Calculated properties

PET-OMat-S (machine-learned potential) predicts that Pt$_2$AgGa$_2$ in P$\bar{3}$m1 has a second-order elastic constant C$_{44}$ of 16.35 GPa, an isotropic Poisson ratio (VRH) of 0.426, a polycrystalline longitudinal elastic wave velocity v$_l$ of 3.547 km/s, a shear sound speed (polycrystalline) of 1.274 km/s and an elastic Debye temperature θ$_D$ of 165.1 K. r2SCAN predicts that Sc$_5$AuS$_8$ in F$\bar{4}$3m has a calculated bandgap of 1.2 eV. PBEsol gives TlVTe$_3$ in C222$_1$ a ΔH$_f$ of -0.2 eV/atom. r2SCAN-L gives In2Te in P-3m1 (remark: doubtful) a mean Fermi velocity ⟨v$_F$⟩ of 6.761 10⁵ m/s. PET-OMat-S (machine-learned potential) gives BaPd$_2$ in P6/mmm (remark: without LO-TO splitting) a maximum zone-center phonon frequency (no LO-TO splitting) of 194 cm^-1. PBEsol predicts that ZrSn$_2$C$_3$ in Imm2 (remark: without LO-TO splitting) has a maximum zone-center phonon frequency (no LO-TO splitting) of 634 cm^-1. r2SCAN gives TiAu$_2$ in I4/mmm (-1.2% biaxial strain in the (100) plane) (remark: without LO-TO splitting) a maximum zone-center phonon frequency (no LO-TO splitting) of 227 cm^-1. MS0 gives BaLa$_2$Se$_3$ in P$\bar{3}$m1 a calculated bandgap of 0.0 eV. HSE06 predicts that Cs5RbAu2Br4 in C2 has a calculated bandgap of 3.8 eV. rVV10 predicts that PbB$_2$SO$_2$F$_2$ in Cm has a cell volume per atom of 13 Å3/atom. r2SCAN gives RbCsMgCl$_4$ in I4mm (remark: without LO-TO splitting) a maximum zone-center phonon frequency (no LO-TO splitting) of 262 cm^-1. HSE06 predicts that Ti$_3$Cu in Fm$\bar{3}$m (remark: doubtful: the cells may be in different spin or electronic states, so their differences needn't come from the stated change) has a magnetization M of 1.3 μ_B/atom. PBEsol predicts that GaAlNAs in R3m has a D(E) averaged from about 0.2 eV below to about 0.2 eV above E$_F$ of 0.161 states/eV per atom, a mean Fermi velocity ⟨v$_F$⟩ of 5.201 10⁵ m/s, a ħω_p (directional average) of 2.988 eV, a bare in-plane plasma frequency ω$_p$,ab of 3.190 eV, a ħω_p,c of 2.536 eV and a bulk resistivity × MFP, directional mean of 32.46 10⁻¹⁶ Ω m². LAK gives AgCu in Pm-3m (remark: doubtful) a mean Fermi velocity ⟨v$_F$⟩ of 10.91 10⁵ m/s. PET-MAD-S 1.6 (machine-learned potential) predicts that YZr$_2$Rh$_2$Pt in I4/mmm has a Hill-averaged shear modulus G$_H$ of 29.80 GPa, an aggregate Young's modulus Y (VRH) of 82.77 GPa, a highest Γ-point phonon frequency of the simulation cell of 188.9 cm^-1, an isotropic Poisson ratio (VRH) of 0.389, a polycrystalline longitudinal elastic wave velocity v$_l$ of 4.094 km/s and a shear sound speed (polycrystalline) of 1.746 km/s. r2SCAN+rVV10 predicts that LaPtNiAl in R3m has a D(E) averaged from about 0.2 eV below to about 0.2 eV above E$_F$ of 0.577 states/eV per atom and a mean Fermi velocity ⟨v$_F$⟩ of 4.786 10⁵ m/s.